DFT results

Crystal; Space group; Method; Bulk modulus B [GPa]
CaMnRhAs2; I-4m2; r²SCAN; 72
Ca3 Sn1 Te4; #65; r2SCAN+rVV10; 43
Bi2 Ca1 O6 Pd1; #146; r²SCAN; 98
Ga1 Pt3 Si4 Y2; #115; r²SCAN; 149